Calculated properties

| Compound | Symmetry | Case | expt. | Functional | Remark | Result |
|---|---|---|---|---|---|---|
| 2H-NbS2 | P63/mmc | at 0.5 GPa | - | GFN1-xTB (tight binding) | doubtful: it relaxed to a cell whose proportions differ from the given one's by over 8% | DOS within ~0.2 eV of E_F 1.441 states/eV per atom |
| Re6InGeC2 | P4/mmm, tetragonal | - | - | MS2 | - | DOS within ~0.2 eV of E_F 0.936 states/eV per atom |
| La2CdSiO6 | P4/mmm, tetragonal | on the lattice of La2NiSiO6 | - | optB88-vdW | doubtful | DOS within ~0.2 eV of E_F 0.122 states/eV per atom |
| Ni-Fe compound NiFe | P4/nmm, tetragonal | -2% biaxial strain in the (110) plane | unstrained Fe0.5Ni0.5 (alloy, Fm-3m): ordered moment 2.6 μB (for Fe, neutron diffraction and magnetometry) | vdW-DF | - | DOS within ~0.2 eV of E_F 0.869 states/eV per atom; ⟨v_F⟩ 3.069 10⁵ m/s; DOS spin polarization near E_F -51.62 %; highest spin moment of any atom 2.588 μB |
| Al2In2N3As | P3m1, trigonal | - | - | r2SCAN+rVV10 | - | DOS within ~0.2 eV of E_F 0.098 states/eV per atom |
| PtPd2NiGe4 (platinum palladium nickel germanide) | Pm, monoclinic | -1.5% biaxial strain in the (001) plane | - | RPBE | - | DOS within ~0.2 eV of E_F 0.346 states/eV per atom |
| SnSiGe2 | R3m | +1.6% biaxial strain in the (0001) plane | - | LAK | - | DOS within ~0.2 eV of E_F 0.019 states/eV per atom |
| zirconium disilicide | Fm-3m, cubic | - | - | r2SCAN+rVV10 | - | DOS within ~0.2 eV of E_F 0.873 states/eV per atom; ⟨v_F⟩ 4.934 10⁵ m/s |